diamond cubic Si in Fd-3m, Te on Si's site next to a vacancy of Si, charge -1, spin 1/2, about Cs symmetry, nucleus: Si with 4 Si at 2.36 to 2.37 Å, 6.15 Å from the atom with the most spin, mean of 2 alike
functional: HSE06
Voronoi atomic spin population ρ: 0.013 electrons
net s-electron spin within the atom's projector augmented-wave sphere: 0.001 electrons
integrated p spin density inside the atomic PAW sphere: 0.005 electrons
integrated d spin density inside the atomic PAW sphere: 0.001 electrons

InGaZnO₄ in a low-density amorphous state at 4.75 g/cm³, Zn atom (bonded to 4 O; 2.64 Å from the defect) at interstitial H (charge -1; as a hydroxyl; nearest metals Zn at 2.5 Å, In at 2.6 Å, Zn at 2.6 Å, In at 3.0 Å and Zn at 3.0 Å)
functional: r2SCAN
remark: such values missed their lab check; a learned potential made the glass; it may ionize in a larger cell; metals trap two of the electrons, and in HSE06 such forms are almost never as stable as charge +1
⁶⁷Zn NMR quadrupolar coupling parameter C_Q: 25.7 MHz
asymmetry parameter η of the electric field gradient tensor: 0.19

wurtzite gallium mononitride in P6₃mc, No. 186, missing Ga atom adjacent to Si on the Ga site (V_Ga–Si_Ga), charge +1, spin 3/2, about C1 symmetry, nucleus: Ga with 4 N at 1.93 to 1.94 Å, 1.94 Å from the atom with the most spin
functional: HSE06
remark: a state with opposed spins is lower; the ground state is unsure
⁶⁹Ga nuclear quadrupole coupling eQV_zz/h: 11.0 MHz
ηQ: 0.45
Voronoi atomic spin population ρ: -0.003 electrons
net s-electron spin within the atom's projector augmented-wave sphere: -0.006 electrons
integrated p spin density inside the atomic PAW sphere: -0.011 electrons
integrated d spin density inside the atomic PAW sphere: 0.010 electrons

Al (aluminium) in Fm-3m, No. 225, loosely packed step along the [11-2] direction on the (111) facet, mean for Al atoms coordinated by 9 atoms within 3.41 Å, non-reconstructed (465) vicinal with single-height steps separating terraces of width 14.2 Å
functional: PBEsol
outward displacement from the bulk position normal to the vicinal surface: 0.03 Å
average bond length change relative to bulk: -0.2 %

a-SiO₂ with a surface OH coverage of 4.1 per nm², AlCl3 adsorbed on a full inhibitor layer of (dimethylamino)trimethylsilane (bound by SiMe3(NMe2) + H* → SiC3H9* + C2H7N; 2.8 per nm²), cell footprint 1.45 nm², gas pressure set to 10 Pa
functional: transition-state theory on r2SCAN+rVV10
remark: not checked against measurements; one patch of a glass that a learned potential made; the slab has a lower form; with estimated vibrations
log10(θ) at adsorption-desorption equilibrium for the intact molecule, 250 °C, reactions ignored: -5.4

ferroelectric orthorhombic hafnium(IV) oxide, H interstitial (Hᵢ), energetically preferred configuration in each charge state
functional: r2SCAN
remark: not checked against measurements
transition level (1+/1−) above Ev: 3.23 eV
d(ET − EV)/dp, +1/-1 level: 5 meV/GPa
pressure coefficient of the (+1/-1) transition level relative to the conduction band, as depth below the CBM: 6 meV/GPa

Co2Al5 in P63/mmc
functional: rev-vdW-DF2
minimum Al-Al distance: 2.615 Å
d_min(Al-Co): 2.336 Å
minimum Co-Co distance: 2.935 Å

exchange reaction PtF₆(g) + Si₂H₆(g) → PtHF₅(g) + SiH₃SiH₂F(g)
functional: CCSD(T)//ωB97X-D3(BJ)
remark: not checked against measurements; a large T1 diagnostic; a species has a lower, rearranged form; strong spin-orbit coupling is left out
enthalpy of reaction at 298 K: -206.8 kJ mol⁻¹